Computed values

At the DFT (r2SCAN) level, tetragonal ordered LaNi$_{2}$Sn$_{1.5}$Ge$_{0.5}$ in P$\bar{4}$m2, No. 115 shows a bare plasma frequency ω$_{pl}$ of 4.23 eV, a r.m.s. Fermi speed of 4.55 ×10⁵ m/s, an interconnect figure of merit ρλ of 13.0 ×10⁻¹⁶ Ω m², a lowest plasma frequency ω$_{p}$ of 3.30 eV, an ω$_{p}$,max of 4.63 eV and a ρλ along the most favorable axis of 10.9 ×10⁻¹⁶ Ω m².
At the r2SCAN+rVV10 level, WO2Cl2 in Pmc21 shows a main component V$_{zz}$ of the EFG tensor at W of 19.2 ×10²¹ V/m², an EFG asymmetry (W) of 0.75, a main component V$_{zz}$ of the EFG tensor at Cl of 13.2 ×10²¹ V/m², an EFG asymmetry (Cl) of 0.01, a magnitude of the Cl quadrupole coupling constant of 26.1 MHz and a highest-frequency Cl NQR line of 13.1 MHz.
According to DFT (r2SCAN), cubic MgZrAu$_{2}$ in Fm$\bar{3}$m, No. 225 has an interband imaginary permittivity ε″ at 0.5 eV of 36, an interband imaginary permittivity ε″ at 0.75 eV of 33, an interband imaginary permittivity ε″ at 1 eV of 27, an interband imaginary permittivity ε″ at 1.25 eV of 24, an interband imaginary permittivity ε″ at 1.5 eV of 15 and an interband imaginary permittivity ε″ at 2 eV of 12.
According to r2SCAN+U, cubic K$_{2}$UPuO$_{6}$ in Fm$\bar{3}$m, No. 225 has a distance to the convex hull of 46 meV per atom and a mass density of 6.81 g/cc.
According to DFT (r2SCAN), La2Pd3ZnSi4 in P-4m2 has a g(E$_{F}$) of 0.34 per eV per atom.
At the r2SCAN+rVV10 level, C14H13N3O in P21 shows a mean net atomic charge of C from Bader analysis of 0.15 e, a mean net atomic charge of H from Bader analysis of 0.06 e, a mean net atomic charge of O from Bader analysis of -1.16 e and a mean net atomic charge of N from Bader analysis of -0.56 e.
According to r2SCAN+U, tetragonal TaMoO$_{4}$ in I4$_{1}$md, No. 109 has a Mo-projected spin moment magnitude from a calculation with spin-orbit coupling of 0.56 μB and a net spin magnetic moment including spin–orbit interaction of 1.00 μB per formula unit.
According to DFT (r2SCAN), cubic SrMgAg$_{4}$ in F$\bar{4}$3m, No. 216 has a mean net atomic charge of Sr from Bader analysis of 1.33 e, a mean net atomic charge of Mg from Bader analysis of 1.18 e and a mean net atomic charge of Ag from Bader analysis of -0.63 e.
At the DFT (r2SCAN) level, tetragonal Hf$_{4}$CuGa in P4/mcc, No. 124 shows a ρλ figure of merit along the worst transport axis of 24.4 ×10⁻¹⁶ Ω m².
At the DFT (r2SCAN) level, monoclinic silver indium tungstate in P2/c, No. 13 shows an incompressibility of 112 GPa.
According to r2SCAN+rVV10, triclinic C$_{15}$H$_{13}$N$_{3}$O$_{2}$ in P$\bar{1}$, No. 2 has a number of 2p electrons per carbon atom in filled states of 2.7, an occupied C 2p band center relative to the valence band maximum of -5.41 eV, a number of 1s electrons per hydrogen atom in filled states of 0.7, an occupied H 1s band center relative to the valence band maximum of -6.22 eV, a number of 2p electrons per oxygen atom in filled states of 4.3 and an occupied O 2p band center relative to the valence band maximum of -5.14 eV.
At the DFT (r2SCAN) level, monoclinic lithium tetrahydroberyllate in P2$_{1}$/c, No. 14 shows an incompressibility of 29 GPa.
At the r2SCAN+rVV10 level, rhombohedral Y$_{8}$Ge$_{3}$SbTe$_{4}$ in R$\bar{3}$m, No. 166 shows a centre of gravity of the occupied Te 5p states with respect to the Fermi energy of -3.82 eV.
According to DFT (r2SCAN), monoclinic AuGeSiP$_{3}$ in Cm, No. 8 has a V/N of 19.8 Å³ per atom.
According to DFT (r2SCAN), Ba2PbB6O12 in R-3c has a main component V$_{zz}$ of the EFG tensor at B of 2.56 ×10²¹ V/m², an EFG asymmetry (B) of 0.62, a magnitude of the B quadrupole coupling constant of 2.51 MHz and a highest-frequency B NQR line of 1.33 MHz.
At the r2SCAN+rVV10 level, triclinic C$_{6}$H$_{10}$ in P$\bar{1}$, No. 2 shows an electron effective mass m$_{n}$* (density of states) of 7.0 m_e, a conduction band effective density of states N$_{c}$ at 300 K of 4.7e+20 cm⁻³, a spacing of the two lowest CBs of 0.18 eV, an effective mass of holes of 4.2 m_e, a m$_{h}$* (DOS) of 8.0 m_e and a N$_{V}$ (300 K) of 5.7e+20 cm⁻³.